DFT results

## ZnAuAgSiTe$_4$ (space group I-4)
r²SCAN results
arithmetic mean of the Voigt and Reuss shear moduli: 17.68 GPa
VRH-averaged elastic modulus E: 47.53 GPa
C$_{11}$: 64.59 GPa
C$_{12}$: 41.71 GPa
C$_{13}$: 44.00 GPa